Computed values

Q: What does r²SCAN give for Gd3TcO7 in Cmcm?
A: The average volume per atom is 13 Å³/atom.

Q: What does r²SCAN give for Fe3Ir4 in I4/mmm (remark: the magnetic order is undecided)?
A: The net spin moment is 0.4 μB/atom.

Q: What does r²SCAN give for Y2Hf2N3 in C2/m?
A: The G-modulus is 113 GPa and the elastic modulus is 277 GPa.

Q: What does r²SCAN+rVV10 give for orthorhombic diantimony triselenide?
A: The ρ_calc is 5.72 g/cc, the energy above the convex hull of competing phases is -51 meV per atom and the cohesive energy of the solid is 3.01 eV atom⁻¹.
Experimentally, it has a density of 5.81 g/cm³ (orthorhombic) and a cohesive energy of 2.82 eV per atom (heats of formation).

Task: estimate the r²SCAN result for SmNpO4 in R-3m.
Answer: ΔE_f -3.6 eV atom⁻¹

Task: estimate the r²SCAN+DMFT at 600 K with a fixed double counting result for Hf4NbSn3 in P-31m (double counting: fixed, bands: r2scan, kelvin: 600).
Answer: magnetic-ion contribution to the states at the poorer edge of the DMFT gap (0 if there is no gap or a wide band sets it) 0.00 %

Q: What does r²SCAN give for Zr6ZnSn in Fm-3m?
A: The calculated electronic band gap is 0.0 eV.

Q: What does rev-vdW-DF2 give for SrBi2Se4 in R-3m?
A: The ΔE_f is -0.9 eV atom⁻¹.